Simulation summary

[PBEsol+DMFT] rhombohedral Co₄Ga₃Ge in R3: largest paramagnetic-state d-shell local moment at long times = 0.331 μ_B, maximum short-time (τ = 0) d-shell moment = 1.411 μ_B
[PET-OMAD-S (machine-learned potential)] monoclinic Pb₄Sn₂Te₃Se₃ in C2/m: enthalpy of formation = -0.41 eV atom⁻¹
[GGA-PBEsol] Cd4Se3Te in R3m, (11-20) surface, 4.4 Å film: ionization potential = 5.63 eV
[r²SCAN] Sr2CuO3 in Immm, Al substituting for Cu, 1 in 5 (remark: doubtful: the average over energy may be far from the value at the Fermi level itself, and can even change the other way): mean density of states in a window of roughly ±0.4 eV centred on E_F = 0.136 states/eV per atom
[LDA] cubic TaMnRuGa(110) slab in F4̄3m, 6.4 Å film: mean density of states in a window of roughly ±0.2 eV centred on E_F = 0.903 states/eV per atom, electron spin polarization in an energy window around E_F = -29.42 %, maximum local spin moment = 2.550 μ_B
[HSE] orthorhombic MgZn₂Te₃ in C222₁: calculated energy gap = 2.44 eV
[r2SCAN+D3(BJ)-ATM] tetragonal Na₂NbF₆ in P4₂/mnm, Sb_Nb center, 1 in 4: energy of substitution = 2.60 eV
[HISS] lanthanum dititanate, (110)-oriented film, about 12 Å thick (on the ordered crystal's own axes), with Se for the outermost O: conduction band minimum below the vacuum level = 2.87 eV
[HISS] trigonal Mg₂SeTe(112̄0) slab in P3m1, 11.0 Å film: calculated minimum vertical band gap = 3.639 eV
[GGA-PBEsol] tetragonal Rh₂Ni₂AsP in P4mm, Cu_Rh center (next to 1 P), 1 in 8: energy of substitution = 1.70 eV
[GGA-PBEsol] Zr3As2, (001) film, about 10 Å thick, with Ta for the outermost Zr: average nearest-neighbor distance ⟨d_NN⟩ = 2.667 angstrom, z_max − z_min of the atomic positions = 8.874 angstrom, minimum distance d_min from a substitution site to any atom in the rest of the slab = 2.592 angstrom
[optB86b-vdW] A15 Nb₃Ir, Rh_Nb center, 1 in 24: mean density of states in a window of roughly ±0.4 eV centred on E_F = 0.805 states/eV per atom